Simulation summary

- triclinic C26H26Cu2N8O8 in #2: r²SCAN+rVV10 shifted to the HSE06 gap onset of direct absorption at 1 per μm 4.14 eV, calculated onset above band gap 0.24 eV, onset of direct absorption at 10 per μm 5.26 eV, direct absorption at 589 nm 0.00 per μm, efficiency of an ideal solar cell 0.5 μm thick by direct absorption 0.0 %
- Li6V2O7 in P-1: r²SCAN+U shifted to the HSE06 gap onset of direct absorption at 1 per μm 3.09 eV, calculated onset above band gap 0.10 eV, onset of direct absorption at 10 per μm 3.32 eV, direct absorption at 589 nm 0.00 per μm, efficiency of an ideal solar cell 0.5 μm thick by direct absorption 2.8 %
- monoclinic Ac2AgCsF8 in #10: r²SCAN shifted to the HSE06 gap onset of direct absorption at 1 per μm 6.26 eV, calculated onset above band gap 1.16 eV, onset of direct absorption at 10 per μm 7.81 eV, direct absorption at 589 nm 0.00 per μm, efficiency of an ideal solar cell 0.5 μm thick by direct absorption 0.0 %
- monoclinic K5HF4 in #12: r²SCAN shifted to the HSE06 gap onset of direct absorption at 1 per μm 5.89 eV, calculated onset above band gap 0.54 eV, onset of direct absorption at 10 per μm 6.11 eV, direct absorption at 589 nm 0.00 per μm, efficiency of an ideal solar cell 0.5 μm thick by direct absorption 0.0 %
- rhombohedral MnK4Br6 in #167: r²SCAN+U+rVV10 shifted to the HSE06 gap onset of direct absorption at 1 per μm 5.17 eV, calculated onset above band gap 0.40 eV, onset of direct absorption at 10 per μm 5.75 eV, direct absorption at 589 nm 0.00 per μm, efficiency of an ideal solar cell 0.5 μm thick by direct absorption 0.0 %
- Ra3CdNb2O9 in P-3m1: r²SCAN shifted to the HSE06 gap onset of direct absorption at 1 per μm 4.65 eV, calculated onset above band gap 0.17 eV, onset of direct absorption at 10 per μm 4.81 eV, direct absorption at 589 nm 0.00 per μm, efficiency of an ideal solar cell 0.5 μm thick by direct absorption 0.0 %
- trigonal CoNiSrF6 in #163: r²SCAN+U shifted to the HSE06 gap onset of direct absorption at 1 per μm 5.60 eV, calculated onset above band gap 0.40 eV, onset of direct absorption at 10 per μm 8.35 eV, direct absorption at 589 nm 0.00 per μm, efficiency of an ideal solar cell 0.5 μm thick by direct absorption 0.0 %
- orthorhombic TiNaF4 in #60: r²SCAN+U shifted to the HSE06 gap onset of direct absorption at 1 per μm 4.28 eV, calculated onset above band gap 0.70 eV, onset of direct absorption at 10 per μm 4.35 eV, direct absorption at 589 nm 0.00 per μm, efficiency of an ideal solar cell 0.5 μm thick by direct absorption 0.1 %